DFT results

Formula  Symmetry  Method  Result
Al₁₆Ir₃Sc₄  No. 123  r2SCAN  bulk modulus 110 GPa
Ti₃Y  No. 194  r2SCAN  Y 4d PDOS per atom integrated over occupied states 2.4; barycentre of the filled part of the Y 4d band referenced to the Fermi energy -1.33 eV; Ti 3d PDOS per atom integrated over occupied states 2.9; barycentre of the filled part of the Ti 3d band referenced to the Fermi energy -1.09 eV